GGA-PBE predicts that Na3LiAl4O8 (C2, no. 5) has an electron effective mass m* of 0.44 m₀. r2SCAN meta-GGA predicts that Cu4BiSb3S8 (Pm) (remark: doubtful) has an electron effective mass m* of 0.59 m₀.